Computed values

With PBEsol on r²SCAN+rVV10 geometries, we obtain for Sr-alloyed rock-salt MgO containing 8 Sr in place of Mg per 16 formula units (one quasi-random cell, stress-free, space group P1, pseudocubic axes a ≤ b ≤ c) (remark: not checked against measurements) a ⟨Z*_aa⟩ of Sr of 2.41 e, a mean Sr BEC along b of 2.41 e, a ⟨Z*_cc⟩ of Sr of 2.39 e, a ⟨Z*_aa⟩ of Mg of 1.97 e, a mean Mg BEC along b of 1.97 e and a ⟨Z*_cc⟩ of Mg of 1.92 e. With DFT-LDA, we obtain for layered hexagonal phase of AlN with a chromium cation fraction of 25%, constrained to stay flat (stress-free, one quasi-random Al36Cr12N48 cell) (remark: not checked against measurements; a structure has almost no gap, so the k-mesh may be too coarse; a structure wasn't relaxed in its final electronic state; an electronic state is unsure) an energy difference from the wurtzite phase, E − E_wurtzite of -10.8 meV per formula unit. With detailed balance with unit sticking on r²SCAN+rVV10//rev-vdW-DF2, we obtain for CH3Cl adsorbed on Mo(321) (remark: the same calculation in rev-vdW-DF2 missed its lab check on binding energies) a log10 k_des (s⁻¹) at 200 °C of 4.9, a log10 k_des (s⁻¹) at 300 °C of 6.6 and a log10 k_des (s⁻¹) at 400 °C of 7.8. With DFT (r2SCAN), we obtain for the C11b MoSi2(110)/C11b MoSi2(110) interface containing 15.5 × 10¹⁴ O atoms/cm² (listed from the bottom up, close-packed rows parallel) (remark: this method missed its lab check; an idealized interface; the parted faces rebuild; a lower structure may exist) a W_sep at the weakest cut of 0.39 J m⁻². With optB88-vdW//r²SCAN+rVV10, we obtain for tricarbonyl(trimethylenemethane)ruthenium adsorbed on a full inhibitor layer of 3-hexyne (bound by hexyne → C6H9* + ½ H2; 3.4 per nm²), less one molecule per cell, on clean Co(0001) surface (1.47 nm² cell) (remark: not checked against measurements; the reference layer relaxed to a lower form) a molecular adsorption energy (negative if bound) of -0.71 eV. With scalar-relativistic MP2, we obtain for an isolated pair of neutral Zn and Sn atoms (lowest electronic state found, head-on collision, by centre-of-mass energy) (remark: not checked against measurements) an internuclear separation at closest approach for E = 1 eV of 2.047 Å, an internuclear separation at closest approach for E = 3 eV of 1.872 Å, an internuclear separation at closest approach for E = 10 eV of 1.624 Å, an internuclear separation at closest approach for E = 30 eV of 1.376 Å, an internuclear separation at closest approach for E = 100 eV of 1.111 Å and an internuclear separation at closest approach for E = 300 eV of 0.879 Å. With PBE0-D3(BJ)//ωB97X-D3(BJ), we obtain for the gas-phase dissociative electron attachment e⁻ + InCl2(OH) → InCl2⁻ + OH (remark: not checked against measurements) a thermodynamic threshold energy at 0 K of 0.10 eV. Calculations on P42/nmc tetragonal ZrO2, La on 6.25% of cation sites, compensating O vacancies on 1.56% of O sites (clamped to the polar phase's (111) plane at +3% biaxial strain, in its own lowest orientation, one quasi-random Zr30La2O63 cell) with DFT (PBEsol) (remark: not checked against measurements; the tetragonal cell is distorted, and is tetragonal only on average) yield a calculated energy band gap (counting any defect levels) of 3.79 eV. With PBE0-D3(BJ)/SMD//B3LYP-D4, we obtain for the aqueous cleavage of the Si-O bond of Si(OSiH3)2(CH3)-OSiH3 (a cluster model of a low-k organosilicate) by H2O2 (keeping its O-O bond) (3 further explicit waters, etchant at 1 mol/L, associative path) (remark: this method missed its lab check) an activation free energy at 25 °C (largest rise from the reactants or any earlier minimum) of 107.7 kJ mol⁻¹ and a log10 k (Eyring, per bond, k in s⁻¹, 25 °C, 1 M etchant) of -6.1. Calculations on the aqueous equilibrium [Si(OH)4] + C2H4O3 ⇌ [Si(C2H2O3)(OH)2(H2O)] + H2O (ligand, in any protonation state: glycolate) with LC-ωPBE-D3(BJ)/SMD//B3LYP-D4 with no outer waters (remark: not checked against measurements, and ωB97M-V/SMD's mean absolute error on binding constants is 8.1 log units) yield a log K at 25 °C of -4.1. Calculations on CO adsorption on Si(100)-2×1 with a single F on each atom of every dimer (coverage 0.85 per nm², intact) with HSE06-D3//r²SCAN+rVV10 (remark: not checked against measurements; at best metastable, as a reacted form is lower in r2SCAN+rVV10) yield an adsorption energy, defined as E(adsorbate/surface) − E(surface) − E(free adsorbate) of -0.24 eV. Calculations on the oxidation of the Ge–Si bond in the SiGe cluster model Ge(SiH3)(OH)2-SiH3 by HO2⁻ in water (6 further explicit waters, etchant at 1 mol/L, multistep oxidation) with PBE0-D3(BJ)/SMD//B3LYP-D4 (remark: this method missed its lab check) yield a complexation free energy at 25 °C (reactant complex minus separated reactants) of 4.8 kJ mol⁻¹, a Gibbs free energy change at 25 °C from the separated reactants to transition state 1 (Si-O bond-forming step) of 20.3 kJ mol⁻¹, a Gibbs energy of the uncleaved intermediate referenced to infinitely separated reactants at 25 °C of 9.8 kJ mol⁻¹, a Gibbs energy of the second transition state relative to the separated reactants (Ge-O forms, Ge-Si breaks, O-O breaks and H transfer, 25 °C) of 20.9 kJ/mol and a Gibbs free energy of the product complex relative to the separated reactants at 25 °C of -438.9 kJ mol⁻¹. With r²SCAN + SOC + Boltzmann transport, we obtain for YAu2 in I4/mmm, #139 (remark: the same calculation in r2SCAN missed its lab check) a ρ_a(673 K), phonon-limited of 31.7 μΩ-cm, an electron-phonon resistivity at 673 K along [001] of 25.4 μΩ-cm and a phonon-limited electrical resistivity at 673 K, averaged over directions of 29.3 μΩ-cm. With r²SCAN+rVV10//rev-vdW-DF2, we obtain for the reaction Al(Me-amd)(CH3)* → Al(CH3)* + Me-amd* on Al/Ir-terminated IrAl(110) (Me-amd: N,N'-dimethylacetamidinate) (remark: the same calculation in rev-vdW-DF2 missed its lab check; the saddle has no imaginary mode on a rigid slab) an energy barrier for the surface reaction from the adsorbed initial state of 0.10 eV. With DFT (r2SCAN), we obtain for interstitial O in amorphous In-Zn oxide (In:Zn = 1:3) (at a site where it rests at charge 0 as a peroxide ion, with O bonded to Zn at 1.94 Å, Zn at 2.08 Å, Zn at 2.15 Å, and O bonded to Zn at 1.99 Å, Zn at 2.14 Å, Zn at 2.29 Å) (remark: a learned potential made the glass; not checked against measurements, and a related check on crystals missed; a single hole may be bound too weakly; one site in one model; includes a lasting rearrangement of the glass; a lower form of another sort isn't counted) an acceptor level (0/1-) below E_c of 0.07 eV, a double acceptor level (1-/2-) below E_c of 0.69 eV, an acceptor level (0/1-) above E_v of 0.88 eV and a double acceptor level (1-/2-) above E_v of 0.26 eV. With HISS, we obtain for a Si dangling bond (backed by three Si, a centre of the Pb family) near the interface of HfO2/SiO2 on Si(110) (0.9 Å into the Si from interface 4, the lower (110) face of Si against SiO2, Fermi level at the VBM of Si, against H2 molecules) (remark: one site in one model; not checked against measurements) a defect formation energy with the hydrogen-passivated site as the starting structure, charge +1 of 0.87 eV, a defect formation energy with the hydrogen-passivated site as the starting structure, charge 0 of 1.15 eV and a defect formation energy with the hydrogen-passivated site as the starting structure, charge -1 of 2.53 eV. Calculations on Al3Zr in Pm-3m, #221 (0.2 at.% excess Zr) with PBEsol + dilute-defect thermodynamics (remark: the same calculation in r2SCAN missed its lab check on diffusion in compounds) yield an E_a,eff(V_Al, 300 °C), formation plus migration of 1.43 eV, an E_a,eff(V_Zr, 300 °C), formation plus migration of 4.80 eV, a Q_eff (300 °C, Al antisite-vacancy pair, formation + migration) of 7.27 eV, a Q_eff (300 °C, Zr antisite-vacancy pair, formation + migration) of 1.48 eV, an E_a = E_f + E_m for diffusion by the Al interstitial mechanism at 300 °C, effective value of 3.80 eV and an E_a = E_f + E_m for diffusion by the Zr interstitial mechanism at 300 °C, effective value of 4.78 eV. With LAK on r²SCAN geometries, we obtain for an O atom (neighbours Ga at 1.84 Å (which has 4 O), In at 2.11 Å (4 O), In at 2.18 Å (5 O); 3.23 Å from the defect) at an O vacancy (charge +1; the missing O was bonded to 4 In; nearest metals In at 1.9 Å, In at 2.3 Å, In at 2.5 Å, In at 2.7 Å and In at 3.6 Å) in amorphous In-Ga-Zn oxide (In:Ga:Zn = 2:1:1) (remark: a learned potential made the glass; this form is never the stable one in HSE06) a N_s↑ − N_s↓ in the atom's PAW sphere of 0.006 electrons and an α minus β p-electron population in the atom's PAW sphere of 0.051 electrons. With ωB97M-V//ωB97X-D3(BJ), we obtain for the gas-phase dissociation SH(NEt2)⁺ → S(NEt2) + H⁺ (remark: not checked against measurements) a 0 K dissociation energy of 8.80 eV. With DFT (r2SCAN), we obtain for B_Ga in ZB GaAs (charge 0, Td symmetry, local vibrational mode: the only one, 3-fold degenerate) a KE(defect B)/KE(mode) of 0.94. With hybrid DFT (HSE06), we obtain for wurtzite Al0.67Sc0.33N doped with Be on 6.25% of cation sites and charge-compensated by vacancies on 2.08% of the N sites (stress-free, one quasi-random Al29Sc16Be3N47 cell) a clamped static relative permittivity perpendicular to the c axis of 9.58 and a static relative permittivity ε_r along c at constant strain of 12.94. With r²SCAN with HSE06 band edges + a polaron self-interaction correction, we obtain for Mg_Ta in B-Ta2O5 (in the growth that favours it most, with chemical potentials relative to the elements of -5.48 eV for Mg and -8.07 eV for Ta) (remark: not checked against measurements) an E_form at the VBM (q = -2) of 7.87 eV. Calculations on an In atom (with a share of the trapped electrons; neighbours O at 2.15, 2.21, 2.24 and 2.62 Å; nearest metal Zn at 2.62 Å; 3.01 Å from the defect) at interstitial H (charge -1; as a hydroxyl; nearest metals Zn at 2.3 Å, Zn at 2.6 Å, Zn at 2.6 Å, Zn at 2.6 Å and Zn at 2.7 Å) in amorphous In-Zn-O with In:Zn = 1:2 with r²SCAN ΔSCF (remark: not checked against measurements; a learned potential made the glass; it may ionize in a larger cell; metals trap two of the electrons, and in HSE06 such forms are almost never as stable as charge +1; without the cell's charged background, about 0.2 eV higher per unit of positive charge) yield an In 3d core-level binding energy shift relative to the In average in the defect-free film of -0.34 eV. Calculations on rock salt Zn0.67Mg0.33O with Ga on 12.5% of the cation sites and compensating vacancies on 6.25% of the cation sites (stress-free, one quasi-random Zn23Mg16Ga6O48 cell) with HSE06 on r²SCAN+rVV10 geometries (remark: the same calculation in r2SCAN+rVV10 missed its lab check) yield an energy difference from the wurtzite phase, E − E_wurtzite of 43.1 meV per formula unit.